Calculated properties

| formula | space group | system | theory | remark | result |
|---|---|---|---|---|---|
| WOCl2 adsorbed on Si-terminated tetragonal WSi2(112) | - | - | RPBE//rev-vdW-DF2 | the same calculation in rev-vdW-DF2 missed its lab check; may be bound too weakly, as this method favours another spin; some starts fell apart, so it may be short-lived | adsorption energy (negative if bound) -2.61 eV; formation energy (against W(s), HCl(g), H2O(g) and H2(g)) -1.53 eV |
| the gas-phase reaction SiH3(NMe2) → SiH3 + NMe2 | - | - | PBE0-D3(BJ) | not checked against measurements | bond dissociation enthalpy at 298 K 354.1 kJ/mol; reaction entropy at 298 K and 1 bar 170 J/(mol K) |
| aluminum nitride | P6<sub>3</sub>mc | interstitial He atom at the (10-10) inversion domain boundary (IDB* structure), charge state 0 | PBEsol on r2SCAN geometries | not checked against measurements | segregation energy (on the lowest site in the fault, negative if bound) -0.291 eV |
| [Ge(C<sub>2</sub>O<sub>4</sub>)(OH)<sub>2</sub>(H<sub>2</sub>O)<sub>2</sub>] (solvent: water) | - | octahedral, singlet, ligand bound by 2 carboxyl O; ligand, in any protonation state: oxalate | ωB97M-V/SMD//B3LYP-D4 with no outer waters | - | HOMO energy -10.462 eV; LUMO energy (may be a diffuse state) 0.455 eV; continuum solvation energy -249.8 kJ/mol; dipole moment 21.72 D |
| overlayer of HfO<sub>2</sub> on (001)-oriented GaAs terminated by gallium atoms | - | Hf atom (bonded to 6 O at 1.97 to 2.55 Å; 1.9 Å into the amorphous HfO2 from the interface) in a stack | HSE06 | one small model of the interface | intrinsic-atomic-orbital (IAO) charge of Hf (ground state) 1.58 e |
| non-crystalline In–Ga–Zn oxide with [In]:[Ga]:[Zn] = 1:1:2 | - | In atom (neighbours O at 2.10, 2.12, 2.14, 2.20, 2.23 and 2.27 Å; nearest metal In at 3.07 Å; 4.95 Å from the defect) at an O vacancy (charge +1; the missing O was bonded to 1 Ga and 3 Zn; nearest metals Ga at 1.6 Å, Zn at 2.0 Å, Zn at 2.1 Å, Zn at 2.3 Å and Zn at 3.3 Å) | HSE06 on r2SCAN geometries | not checked against measurements; a learned potential made the glass; this method's Ga and In couplings were 30 to 70% too small in two measured radicals; the isotropic part lacks core polarization; this form is never the stable one in HSE06 | isotropic ¹¹⁵In hyperfine coupling 51.7 MHz; principal ¹¹⁵In hyperfine value (smallest in size) 49.6 MHz; principal ¹¹⁵In hyperfine value (middle in size) 49.7 MHz; principal ¹¹⁵In hyperfine value (largest in size) 55.9 MHz |
| amorphous SiO<sub>2</sub> with 4.1 OH/nm² | - | band of the symmetric C-H stretch of CH3 bonded to Si (2 modes per cell) at the reacting site after the step O-H* + O-SiMe2(NMe2)* → (O)2SiMe2* + HNMe2 (earlier: SiMe2(NMe2)2 binds at O-H and loses NMe2 as HNMe2), slab model with a cell area of 1.5 nm² | r2SCAN+rVV10 | one small patch, and a learned potential made the glass; the product may have lower forms | mean length of the stretching bonds 1.094 Å; Cartesian force constant between the bond's two atoms (along the bond) 30.2 eV/Å² |
| gas-phase reaction Al(tfac)3 → Al(tfac)2 + tfac | - | tfac: trifluoroacetylacetonato | ωB97M(2)//PBE0-D3(BJ) | not checked against measurements; the program warned about an electronic state | bond dissociation enthalpy at 298 K 464.3 kJ/mol |